| Crystal | Space group | Case | Functional | Electron affinity (EA) [eV] |
|---|---|---|---|---|
| (001) Sc₂GeO₅ surface | C2/c | terminated by half a plane of O over GeO, Sc, half a plane of O and O, from the bulk band edges | DFT-r2SCAN | 3.09 |